Computed values

## alpha-SnO (space group P4/nmm, tetragonal), +1.6% biaxial strain in the (100) plane
DFT (LDA) results
electronic DOS in a window of about ±0.2 eV centered on the Fermi energy: 0.045 states/eV per atom
elastic strain energy: 0.967 meV per atom
average in-plane normal stress (+ tensile, − compressive): 0.568 GPa

## CaAuNiP2 (space group I-4m2)
DFT-PBEsol results
electronic DOS in a window of about ±0.2 eV centered on the Fermi energy: 0.277 states/eV per atom

## NbVW2 (space group P2/m)
DFT-PBEsol results
electronic DOS in a window of about ±0.2 eV centered on the Fermi energy: 0.811 states/eV per atom
Fermi velocity averaged over the Fermi surface: 4.784 10⁵ m/s

## VNb₂WC₄ (space group Pmm2, orthorhombic), on the lattice of TaNb2WC4
SCAN results
electronic DOS in a window of about ±0.2 eV centered on the Fermi energy: 0.675 states/eV per atom

## Ta₄VC₅ (space group C2/m, monoclinic)
SCAN results
electronic DOS in a window of about ±0.2 eV centered on the Fermi energy: 0.324 states/eV per atom

## SnZn₃S₄ (space group P4/mmm, tetragonal)
rev-vdW-DF2 results
electronic DOS in a window of about ±0.2 eV centered on the Fermi energy: 0.152 states/eV per atom

## HfTa₂Si₆ (space group C222, orthorhombic), +1.6% biaxial strain in the (010) plane
WC results
electronic DOS in a window of about ±0.2 eV centered on the Fermi energy: 0.226 states/eV per atom

## Sr2In2SnPb (space group P3m1), on the lattice of Sr2In2GaPb
DFT-r2SCAN results
electronic DOS in a window of about ±0.2 eV centered on the Fermi energy: 0.269 states/eV per atom

## MgCuSn (space group F4̄3m, cubic)
DFT-PBE results
electronic DOS in a window of about ±0.2 eV centered on the Fermi energy: 0.351 states/eV per atom
Fermi velocity averaged over the Fermi surface: 9.774 10⁵ m/s
free-carrier plasma energy averaged over all directions: 6.843 eV
directionally averaged resistivity–mean free path product: 11.08 10⁻¹⁶ Ω m²

## AuSb₂ (space group Fm3̄m, cubic)
revPBE+D3(BJ) results
remark: doubtful
electronic DOS in a window of about ±0.2 eV centered on the Fermi energy: 0.329 states/eV per atom
Fermi velocity averaged over the Fermi surface: 11.08 10⁵ m/s

## Cu₄Al₃ (space group C2/m, monoclinic)
DFT (LDA) results
electronic DOS in a window of about ±0.2 eV centered on the Fermi energy: 0.254 states/eV per atom

## L12 La₃In
PBE+rVV10L results
electronic DOS in a window of about ±0.2 eV centered on the Fermi energy: 1.429 states/eV per atom
Fermi velocity averaged over the Fermi surface: 2.931 10⁵ m/s

## AgBiO₃ (space group R3̄, rhombohedral), on the lattice of NaBiO3
DFT-PBE results
remark: doubtful
electronic DOS in a window of about ±0.2 eV centered on the Fermi energy: 0.202 states/eV per atom

## Ru₃NiGeSi₃ (space group Pm, monoclinic)
DFT (LDA) results
electronic DOS in a window of about ±0.2 eV centered on the Fermi energy: 0.387 states/eV per atom

## purple plague (AuAl₂)
MS2 results
electronic DOS in a window of about ±0.2 eV centered on the Fermi energy: 0.298 states/eV per atom
Fermi velocity averaged over the Fermi surface: 11.11 10⁵ m/s

## LaCu2 (space group P6/mmm)
DFT-PBE results
electronic DOS in a window of about ±0.2 eV centered on the Fermi energy: 0.611 states/eV per atom
Fermi velocity averaged over the Fermi surface: 5.442 10⁵ m/s

## VNbO4 (space group P-4m2)
WC results
electronic DOS in a window of about ±0.2 eV centered on the Fermi energy: 0.300 states/eV per atom
near-EF spin polarization: 82.28 %
max. atomic spin moment ms: 1.542 Bohr magnetons

## NbN (space group P6₃mc, hexagonal)
DFT-PBE results
electronic DOS in a window of about ±0.2 eV centered on the Fermi energy: 0.290 states/eV per atom
Fermi velocity averaged over the Fermi surface: 3.442 10⁵ m/s

## Co₆PbSb (space group P4/mmm, tetragonal)
DFT-PBE results
electronic DOS in a window of about ±0.2 eV centered on the Fermi energy: 1.669 states/eV per atom
near-EF spin polarization: -79.28 %
max. atomic spin moment ms: 1.171 Bohr magnetons

## Cu6Sb3As (space group R-3m)
DFT-r2SCAN results
remark: doubtful
electronic DOS in a window of about ±0.2 eV centered on the Fermi energy: 0.542 states/eV per atom

## HfZrSe₂Te₂ (space group P2/m, monoclinic), on the lattice of HfPtSe2Te2
DFT-r2SCAN results
remark: doubtful
electronic DOS in a window of about ±0.2 eV centered on the Fermi energy: 0.112 states/eV per atom

## YMoSe₃ (space group P3m1, trigonal), +3.6% biaxial strain in the (0001) plane
DFT-PBE results
electronic DOS in a window of about ±0.2 eV centered on the Fermi energy: 0.450 states/eV per atom
near-EF spin polarization: -40.89 %
max. atomic spin moment ms: 1.354 Bohr magnetons

## Pt₃Te₂, 2D sheet, +2% biaxial strain in its plane
PBEsol+SOC results
remark: doubtful
electronic DOS in a window of about ±0.2 eV centered on the Fermi energy: 0.392 states/eV per atom

## FeCoNi₂ (space group Cmmm, orthorhombic), on the lattice of FeCoPt2
DFT (LDA) results
electronic DOS in a window of about ±0.2 eV centered on the Fermi energy: 1.142 states/eV per atom
Fermi velocity averaged over the Fermi surface: 2.492 10⁵ m/s
near-EF spin polarization: -69.41 %
max. atomic spin moment ms: 2.918 Bohr magnetons

## Co₂AlBi (space group P2₁, monoclinic)
DFT-PBE results
remark: doubtful
electronic DOS in a window of about ±0.2 eV centered on the Fermi energy: 0.592 states/eV per atom

## Zr5Al2C3 (space group R-3m), -0.8% biaxial strain in the (11-20) plane
AM05 results
electronic DOS in a window of about ±0.2 eV centered on the Fermi energy: 0.308 states/eV per atom

## PtTe (space group R3̄m, rhombohedral)
DFT-r2SCAN results
electronic DOS in a window of about ±0.2 eV centered on the Fermi energy: 0.438 states/eV per atom
Fermi velocity averaged over the Fermi surface: 8.561 10⁵ m/s

## Sn6PbSi3 (space group Cm), -3% uniaxial strain along [100]
DFT-PBEsol results
electronic DOS in a window of about ±0.2 eV centered on the Fermi energy: 0.050 states/eV per atom
elastic strain energy: 6.988 meV per atom
axial stress under uniaxial loading (tensile positive): -2.460 GPa

## β-MoB (space group Cmcm), at 10 GPa
DFT-r2SCAN results
electronic DOS in a window of about ±0.2 eV centered on the Fermi energy: 0.401 states/eV per atom
Fermi velocity averaged over the Fermi surface: 6.318 10⁵ m/s
temperature of fusion (T_fus): 2950 K
experiment: MoB (β, Cmcm) at ambient pressure: melting point = 2550 °C

## Th (space group Im-3m)
DFT (LDA) results
electronic DOS in a window of about ±0.2 eV centered on the Fermi energy: 1.491 states/eV per atom
Fermi velocity averaged over the Fermi surface: 5.431 10⁵ m/s
total energy with respect to the face-centered cubic phase: 129.1 meV per atom

## CrTiHfN₃ (space group I4mm, tetragonal), +2.25% shear strain between [110] and [001]
DFT-PBE results
electronic DOS in a window of about ±0.2 eV centered on the Fermi energy: 0.382 states/eV per atom
near-EF spin polarization: -0.98 %
max. atomic spin moment ms: 2.672 Bohr magnetons
elastic strain energy: 2.011 meV per atom
tangential stress: 2.812 GPa

## NiAgIn (space group P3m1), +1% uniaxial strain along [1-100]
rSCAN results
electronic DOS in a window of about ±0.2 eV centered on the Fermi energy: 0.458 states/eV per atom